Computed values

According to r2SCAN, Fe substituting for Cu in RhCu2Al4 (space group Cmmm) (1 of 8 replaced) has a density of states within about 0.4 eV of the Fermi level of 0.266 states/eV per atom and a spin polarisation near the Fermi level of -3.97 %.

At the r2SCAN+rVV10 level, Pd3Au2In2 (space group R-3m) shows a density of states within about 0.4 eV of the Fermi level of 0.326 states/eV per atom.

According to PBEsol, Ti5In11 (space group P4mm) has a density of states within about 0.4 eV of the Fermi level of 0.571 states/eV per atom.

At the HSE06 level, a neutral Ir vacancy (site 4 of 5) in RuIr (space group Cm) (30-atom cell) shows a density of states within about 0.4 eV of the Fermi level of 0.749 states/eV per atom.

At the MN15-L level, Co substituting for Cu (site 1 of 2) in PtNiCu2 (space group I-4m2) (25% Co-doped) (remark: doubtful: the average over energy may be far from the value at the Fermi level itself, and can even change the other way) shows a density of states within about 0.4 eV of the Fermi level of 0.895 states/eV per atom.

At the PBEsol level, VMnGa (space group I4mm) shows a density of states within about 0.4 eV of the Fermi level of 0.826 states/eV per atom.

At the HSE06 level, a neutral Ir-on-Al antisite defect (site 2 of 2) in Ir5GaAl4 (space group P4/mmm) (40-atom host supercell) shows a density of states within about 0.4 eV of the Fermi level of 0.270 states/eV per atom.

At the HSE06 level, La2Ru3RhGe4 (space group P-4m2) shows a density of states within about 0.4 eV of the Fermi level of 0.333 states/eV per atom.

According to HSE06, La substituting for Y in CaYIn6 (space group P4/mmm) (1 of 4 replaced) has a density of states within about 0.4 eV of the Fermi level of 0.410 states/eV per atom.

At the r2SCAN+rVV10 level, In substituting for Si in Y4SiAsS2 (space group P2/m) (1 of 4 replaced) shows a density of states within about 0.4 eV of the Fermi level of 0.249 states/eV per atom.

According to HSE06, a neutral vacant Au site in AuGeAs2 (space group I-42d) (32-atom host supercell) has a density of states within about 0.4 eV of the Fermi level of 0.389 states/eV per atom.

According to rVV10, Pd3NiSe4 (space group P42/m) (remark: doubtful: the average over energy may be far from the value at the Fermi level itself, and can even change the other way) has a density of states within about 0.4 eV of the Fermi level of 0.605 states/eV per atom.